| Crystal | Space group | Theory | Remark | Exciton binding energy (lowest direct state) [eV] | Excitation energy of the lowest-lying bright excitonic state [eV] | Strong-absorption onset (α = 10 μm⁻¹) [eV] | 589 nm reflectivity [%] | Refractive index at 589 nm |
|---|---|---|---|---|---|---|---|---|
| LaCuS2 | P63/mmc | HSE06+BSE | doubtful | 0.474 | 2.958 | 2.842 | 17.33 | 2.426 |